monoclinic hafnium(IV) oxide in P2_1/c, monoclinic, complex of an Y substitutional on Hf and a Mg substitutional on Hf (YHf–MgHf), charge 0, spin 1/2, about C1 symmetry, nucleus: O with 1 O at 1.32 Å, 1 Hf at 2.26 Å and 1 Y at 2.39 Å, 1.32 Å from the atom with the most spin / HSE (remark: the sign means little, as η is near 1) / quadrupole coupling eQVzz/h of ¹⁷O -14.6 MHz / field-gradient asymmetry η 0.94